Calculated properties

RPBE gives Te substituting for Sb in In3P2Sb (space group P3m1) (1 in 4) (remark: doubtful: it includes the strain energy of another functional's geometry) a ΔE_sub of -0.3 eV.
DFT-PBEsol predicts that AgCo (space group P4/nmm, no. 129) has an a-axis lattice constant of 2.721 Å, a lattice parameter c of 7.374 Å, a ρ_calc of 10.14 g/cm3, a nearest-neighbor distance averaged over all atoms of 2.531 Å and a shortest interatomic distance d_min of 2.340 Å.